First-principles data

When the jump of one host Cu atom into a neighboring Cu vacancy in Cu2Al3 (P-3m1) (4.14 Å jump with fractional vector 0.33, 0.67, -0.68) is calculated with RPBE + a wind-force scattering model (remark: the same calculation in r2SCAN missed its lab check; the jump passes through an intermediate minimum), the electron-wind coefficient K, the wind's effective charge times the resistivity (negative if pushed along the electron flow) (current along the jump) is -84 μΩ cm.

When the ligand transfer F* + SiHCl(CH3)2 → Cl* + SiHF(CH3)2, which hands Cl to a top Mg atom (originally bonded to 5 F) on MgF$_2$ (110) (1.58 nm² cell) is calculated with r2SCAN+rVV10, the Cl-Mg distance at the transition state (a bond that the reaction forms) is 2.48 Å, the Si-F distance at the transition state (a bond that the reaction forms) is 2.08 Å, the Si-Cl distance at the transition state (a bond that the reaction breaks) is 2.36 Å, the F-Mg distance at the transition state (a bond that the reaction breaks, shorter of two) is 1.99 Å, the F-Mg distance at the transition state (a bond that the reaction breaks, longer of two) is 2.00 Å and the lower bound on the transition state's imaginary frequency is 139 cm-1.

When a P atom (in HP; bonded to H, and to O and 2 Ir of the surface) of reacted PH3 (split into HP (on Ir and O), OH (with O from the slab, with no bond to the surface) and H (on Ir)) on Ir(111)-(2×2) with 0.25 ML of O in fcc sites (coverage 0.98 per nm²) is calculated with RPBE ΔSCF on r2SCAN+rVV10 geometries (remark: its lab check passed, but had no case like this; other products may be lower), the core-level P 2p3/2 binding energy (from the Fermi level, calibrated to one measured line) is 130.74 eV.

We ran r2SCAN-D4/SMD//B3LYP-D4 on the aqueous cleavage of the As-O bond of As(OH)2-OAs(OH)2 (a cluster model of the native oxide of a III-V compound of As) by acid hydrolysis with H3O⁺ (3 further explicit waters, etchant at 1 mol/L, associative path) (remark: this method missed its lab check; the change with temperature is unreliable; probably too high, as the hydronium must stay beside the bond) and found that its log10 of the Eyring rate per bond in s⁻¹ (80 °C, 1 mol/L of etchant) is 2.7 and its log10 of the Eyring rate per bond in s⁻¹ (160 °C, 1 mol/L of etchant) is 2.9.

We ran PBEsol on HSE06 geometries on an Al-for-Zr substitution (Al$_\text{Zr}$) in HfZrO$_4$ (Pc, #7) (polar orthorhombic phase, Hf and Zr in alternate (001) planes, charge 0, spin 1/2, about C1 symmetry, nucleus: Zr with 7 O at 2.04 to 2.29 Å, 3.68 Å from the atom with the most spin) (remark: a lower, rearranged state exists; the isotropic part lacks core polarization) and found that its axial ⁹¹Zr hyperfine coupling b (A∥ = a + 2b) is 0.17 MHz.

We ran DFT-HSE06 on a H–P defect pair (H$_\text{i}$–P$_\text{Si}$) in HfSiO$_4$ (I4$_1$/amd, #141) (in its lowest form at each charge) (remark: not checked against measurements) and found that its lowest principal value of the elastic dipole (positive if it expands the crystal) (charge -2, Fermi level at the valence band top) is 3.4 eV, its middle principal value of the elastic dipole (positive if it expands the crystal) (charge -2, Fermi level at the valence band top) is 9.3 eV and its highest principal value of the elastic dipole (positive if it expands the crystal) (charge -2, Fermi level at the valence band top) is 25.1 eV.

We ran r2SCAN+rVV10 on tricarbonyl(1,3-cyclohexadiene)ruthenium adsorbed on amorphous SiO2 with 2.1 OSiMe3 and 2.1 OH per nm² (coverage 0.69 per nm², intact) (remark: one small patch, and a learned potential made the glass; the surface is metastable, as it has a lower form) and found that its shortest nonbonded distance from adsorbate H to surface O is 2.43 Å and its largest change in Ru-C bond length on adsorption is -0.010 Å.

We ran harmonic transition-state theory on RPBE//rev-vdW-DF2 on surface decomposition of SiF$_3$CH$_3$* to SiF$_2$CH$_3$* + F* on the Si termination of CoSi$_2$(111) and found that its log10 of the backward rate constant in s⁻¹ (300 °C, per site at unit coverages) is 1.8 and its log10 of the reaction probability per collision from the gas (300 °C) is -17.0.

We ran DD-r2SCAN on a Ge–B defect pair (Ge$_\text{Al}$–B$_\text{Al}$) in w-AlN (in its lowest form at each charge) (remark: not checked against measurements) and found that its relaxation volume (charge +1, Fermi level at the valence band top) is -9.6 Å³, its relaxation volume (charge +1, Fermi level at the conduction band bottom) is -2.6 Å³, its slope of the formation energy with tensile biaxial strain in the (001) plane (charge +1, Fermi level at the valence band top) is 311 meV/%, its slope of the formation energy with tensile strain under uniaxial stress along [100] (charge +1, Fermi level at the valence band top, minimum over orientations) is 106 meV/% and its slope of the formation energy with tensile strain under uniaxial stress along [100] (charge +1, Fermi level at the valence band top, maximum over orientations) is 119 meV/%.

When the dissociative attachment process e + CF$_2$ClBr → Br⁻ + CF$_2$Cl in the gas phase is calculated with B2GP-PLYP-D3(BJ)//ωB97X-D3(BJ) (remark: not checked against measurements), the thermochemical threshold energy at 0 K is -0.58 eV.

When gaseous HfCl(NH2)3 (name: triamidochlorohafnium) is calculated with r2SCAN-D4//ωB97X-D3(BJ) (remark: not checked against measurements), the vertical ionization energy is 8.85 eV and the adiabatic ionization energy is 8.38 eV.

We ran optB88-vdW//r2SCAN+rVV10 on tetrakis(ethylmethylamido)hafnium adsorbed on a full inhibitor layer of acetylacetone (enol) (bound by Hacac + OH* → C5H7O2* + H2O; 3.3 per nm²) on a-HfO$_2$ with an OH site density of 6.7 sites/nm² (1.19 nm² cell) (remark: not checked against measurements; crowded by its periodic images; one patch of a glass that a learned potential made) and found that its molecular adsorption energy (negative if bound) is -1.08 eV.

We ran DFT-r2SCAN on Si substituting for Ru at the metastable form of the coincidence interface of RuAl(110) with O-terminated α-quartz SiO2(0001) (substituting for Ru 0.7 Å from the interface plane, one solute atom per 1.26 nm², matched at 10:6 surface cells, rotated by 0°, SiO2 strained by 1.1% and -1%) (remark: not checked against measurements; an idealized interface, with no sites tried inside the SiO2; the partner has distorted; the clean interface may be only metastable; may not be fully relaxed; the host has moments that may be an artifact; the interface was relaxed in a higher electronic state) and found that its segregation energy from a substitutional site in bulk RuAl (negative if bound) is -2.23 eV.

We ran harmonic transition-state theory on RPBE//rev-vdW-DF2 on cyclo[CH(O)CH$_2$CH$_2$CHCHCH$_2$CH$_2$CH](ads) + O(ads) → cyclo[C(O)CH$_2$CH$_2$CHCHCH$_2$CH$_2$CH](ads) + OH(ads) on Cu(111) and found that its log10 of the forward rate constant in s⁻¹ (200 °C, per site at unit coverages) is 3.4, its log10 of the forward rate constant in s⁻¹ (300 °C, per site at unit coverages) is 5.2, its log10 of the forward rate constant in s⁻¹ (400 °C, per site at unit coverages) is 6.4 and its log10 of the backward rate constant in s⁻¹ (300 °C, per site at unit coverages) is -0.9.

When the reaction Hf(NMe2)4 → C8H23HfN4* + H* (by C-H scission; Hf(NMe2)4 = tetrakis(dimethylamido)hafnium) at a full inhibitor layer of hexafluoroacetylacetone (enol) (bound by Hhfac → C5HO2F6* + ½ H2; 2.0 per nm²), less one molecule per cell, on bare (110) face of tungsten (1.48 nm² cell) is calculated with r2SCAN+rVV10, the reacting C-H distance at the transition state is 1.21 Å, the reacting H-W distance at the transition state is 1.91 Å and the reacting C-W distance at the transition state is 2.54 Å.

When monoclinic (P21/c) Hf0.5Zr0.5O2 with Gd on 12.5% of the cation sites, Ti on 6.25% of the cation sites and compensating vacancies on 3.12% of the O sites (stress-free, one quasi-random Hf13Zr13Gd4Ti2O62 cell) is calculated with DFT (LDA) (remark: not checked against measurements), the shortest edge of the pseudocubic cell is 5.114 Å, the middle edge of the pseudocubic cell is 5.187 Å and the longest edge of the pseudocubic cell is 5.220 Å.

When the reaction CH3CH2CH2CH2* → CH3CH2CHCH2* + H* on Ru(0001) is calculated with RPBE//rev-vdW-DF2 (remark: not checked against measurements), the reaction energy (each species adsorbed separately) is -0.34 eV.

When the (110) surface of Al$_3$Ta (I4/mmm, #139) (outer planes as cut: AlTa/Al2/AlTa/Al2 at depths of 0.0/1.4/2.7/4.1 Å, axes: 3.8 × 3.8 × 8.6 Å) is calculated with optB88-vdW//rev-vdW-DF2 (remark: not checked against measurements), the surface energy (at mid-range chemical potentials) is 2.62 J/m².

When the etch step *AlF2 + *F → AlF3(g) (the Al is an adatom, and takes F from the terrace) on NiAl(110) with a terrace F coverage of 1.1 nm⁻² (0.92 nm² cell) is calculated with RPBE//r2SCAN+rVV10 (remark: not checked against measurements; another form of the site takes a further ligand with no barrier), the activation barrier is 0.04 eV, the reverse barrier (from the adsorbed products) is 0.22 eV and the overall barrier (largest rise from any state to a later one, desorption included) is 0.66 eV.

When HfSb (P2$_1$3, #198) (r2SCAN structure) is calculated with LAK + Boltzmann transport with a constant mean free path (remark: not checked against measurements), the transverse orbital magnetoresistance Δρ/ρ (averaged over three axes, with field times mean free path at 100 T nm) is 0.80 %, the transverse orbital magnetoresistance Δρ/ρ (averaged over three axes, with field times mean free path at 1000 T nm) is 26 %, the longitudinal orbital magnetoresistance Δρ/ρ (averaged over three axes, with field times mean free path at 100 T nm) is 0.21 % and the longitudinal orbital magnetoresistance Δρ/ρ (averaged over three axes, with field times mean free path at 1000 T nm) is 5.1 %.

When Ruddlesden-Popper Sr2TiO4 with 1 Hf for Ti in 4 formula units (stress-free, space group P4/m, the ideal Ruddlesden-Popper cell's axes a ≤ b, single domain at 0 K and fixed strain) is calculated with r2SCAN+rVV10 with PBEsol's Born charges and ε∞ (remark: this method missed its lab check), the mean static permittivity is 61.1, the static permittivity along a is 82.5, the static permittivity along b is 82.5 and the static permittivity along c is 18.3.

When a Zn atom (bonded to 4 O at 1.96 to 2.02 Å) in a-InGaZnO$_4$ (cooling rate 270 K/ps) (defect-free, quenched sample 1) is calculated with LAK on r2SCAN geometries (remark: such values missed their lab check; a learned potential made the glass), the quadrupole coupling C_Q of ⁶⁷Zn is 19.7 MHz.

We ran DFT-HSE06 on the N_O defect in a-In-Zn-O (In/Zn = 1/3) (at an O site originally bonded to Zn at 1.96 Å, Zn at 1.96 Å, Zn at 1.99 Å, In at 2.18 Å) (remark: a learned potential made the glass; not checked against measurements, and a related check on crystals missed; the RPA puts such levels lower in energy; one site in one model; may include the glass's own relaxation) and found that its transition level below conduction band (+1/-1) is 0.63 eV.

When perovskite CaHfO3 (stress-free, space group Pnma, pseudocubic axes a ≤ b ≤ c) is calculated with r2SCAN+rVV10 (remark: this method missed its lab check), the soft-mode frequency along a is 91 cm-1, the soft-mode frequency along b is 192 cm-1, the soft-mode frequency along c is 192 cm-1, the soft-mode share of the ionic permittivity along a is 0.21, the soft-mode share of the ionic permittivity along b is 0.26 and the soft-mode share of the ionic permittivity along c is 0.26.

When surface-bound Al(N(CH$_3$)$_2$)Cl$_2$ on IrAl (110), Al/Ir-terminated is calculated with r2SCAN+rVV10//rev-vdW-DF2 (remark: the same calculation in rev-vdW-DF2 missed its lab check), the adsorption energy (negative if bound) is -2.82 eV and the formation energy (against Al(s), CH4(g), NH3(g), HCl(g) and H2(g)) is -3.20 eV.

When a H-for-S substitution (H$_\text{S}$) in tungstenite (WS$_2$) (P6$_3$/mmc, #194) is calculated with r2SCAN+rVV10 with HSE06 band edges (remark: this method missed its lab check on levels), the zero phonon line (hole capture at charge -1) is 1.03 eV, the relaxation energy (hole capture at charge -1) is 0.16 eV, the mean phonon energy (hole capture at charge -1) is 56 meV, the classical barrier to nonradiative capture (hole capture at charge -1) is 1.23 eV and the emission width at 300 K (hole capture at charge -1) is 0.25 eV.

We ran harmonic transition-state theory on RPBE//rev-vdW-DF2 on the reaction cyclo[CH2CH2CH2CH2CHCH]* → cyclo[CH2CH2CH2CHCHCH]* + H* on Si-terminated C49-TiSi2(021) (axes a < c < b) (remark: the surface itself rearranges) and found that its log10 of the backward rate constant in s⁻¹ (300 °C, per site at unit coverages) is 9.1.

We ran DFT-r2SCAN on Ta at the Σ11 (113) symmetric tilt boundary about [1$\bar{1}$0] in fcc Rh (substituting for Rh, 8.35 solute atoms per nm²) (remark: the solute's site lies off the boundary plane) and found that its shortest Ta-Rh distance is 2.54 Å, its shortest Ta-Ta distance is 2.69 Å, its Bader charge of the Ta solute is 1.27 e and its expansion normal to the boundary, relative to the clean one is 0.15 Å.

We ran ωB97M-V/SMD//B3LYP-D4 on Ge–Si bond oxidation in GeH$_3$-SiH$_3$ (SiGe cluster model) by aqueous H$_2$O$_2$ (3 further explicit waters, etchant at 1 mol/L, multistep oxidation) (remark: this method missed its lab check; ωB97M-V's barriers for Ge and SiGe are far above those from measured etch rates) and found that its Gibbs energy barrier at 25 °C (largest rise from the reactants or any minimum reached first) is 137.8 kJ/mol, its log10 of the Eyring rate per bond in s⁻¹ (25 °C, 1 mol/L of etchant) is -11.3 and its log10 of the second-order Eyring rate constant per bond in L mol⁻¹ s⁻¹ (25 °C, dilute limit) is -11.3.

We ran r2SCAN-D4//PBE0-D3(BJ) on the gas-phase reaction Zr(OH)(OMe)3 → Zr(OH)(OMe)2 + OMe (remark: not checked against measurements) and found that its bond dissociation enthalpy at 298 K is 443.9 kJ/mol.

When one Ru atom on a free-standing octahedral (1T) SnS$_2$ monolayer missing one S atom from the upper face and a nearest S atom from the lower face is calculated with HSE06+rVV10 on r2SCAN+rVV10 geometries (remark: not checked against measurements), the barrier to pass through the sheet from where it lands is 1.90 eV.

When wurtzite GaN with 25% Mg and 25% Hf on the cation sublattice (stress-free, one quasi-random Ga24Mg12Hf12N48 cell) is calculated with DFT-PBEsol (remark: not checked against measurements), the lattice constant a is 3.341 Å and the lattice constant c is 5.196 Å.